Computed values

compound & space group & system & method & remark & surface energy per unit area [J m-2] \\
\hline
NiRu intermetallic & P4/mmm, no. 123 & (110) facet, 7.2 Å film & DFT-r2SCAN & - & 2.83 \\
half-Heusler NiTiSi(110) & - & 5.9 Å film & DFT-PBEsol & doubtful: it includes the strain energy of another functional's geometry & 2.58 \\
cobalt nickel silicide CoNiSi4 & R-3m, no. 166 & (11-20) facet, 3.8 Å film & DFT-PBE & - & 1.45 \\
gallium aluminum nitride GaAl3N4 & P3m1, no. 156 & (11-20) facet, 6.3 Å film & PBE+D3 & doubtful: it includes the strain energy of another functional's geometry & 2.36 \\
HfRh3 & Pm-3m & (111) surface, 6.8 Å film & DFT-PBE & - & 2.15 \\
hexagonal MoP(11-20) & - & 9.7 Å film & optB88-vdW & doubtful: it includes the strain energy of another functional's geometry & 2.56 \\
PtNiSi2 & Pmn21 & (100) surface, 7.0 Å film & PET-OMat-S (machine-learned potential) & - & 1.50 \\
magnesium zinc oxide Mg2ZnO3 & I4/mmm, no. 139 & (001) facet, 12.7 Å film & rigid-ion Morse (force field) & - & 1.10 \\
nickel tin antimonide NiSnSb2 & R3m, no. 160 & (11-20) facet, 6.3 Å film & DFT (LDA) & - & 0.41 \\
Al3AsSb2(11-20) & P3m1, no. 156 & 10.6 Å film & DFT-PBEsol & - & 0.62 \\
rock salt SnSe(110) & - & 6.3 Å film & DFT-PBEsol & - & 0.54 \\
NiAl2 intermetallic & Immm, no. 71 & (001) facet, 8.0 Å film & DFT (LDA) & doubtful: it includes the strain energy of another functional's geometry & 1.94 \\